Crystal, Symmetry, Theory, Result
Ag₅SbPON, P-1, r2SCAN+rVV10, net magnetic moment 0.00 μB/atom
Cr₂PoTe₂, C2/c, DFT (r2SCAN), net magnetic moment 1.22 μB/atom
Nb₂ZrO₅, P-1, DFT (r2SCAN), formation energy -2.98 eV/atom
FeZn₂CuO₄, P-3m1, hybrid DFT (HSE06), computed least direct gap 1.87 eV; density 5.53 g/cm³; energy above competing phases 30 meV/atom
TlLiGe₇, P-43m, DFT (r2SCAN), bulk modulus 56 GPa
SnVO2, Pc, r2SCAN+U+rVV10, volume 14.4 Å³/atom
V₃(PO₄)₂ (vanadium(II) phosphate), C2/m, r2SCAN+U, volume 10.3 Å³/atom
Mo₆NbS₈, R-3, DFT (r2SCAN), shear modulus 52 GPa; Young's modulus 133 GPa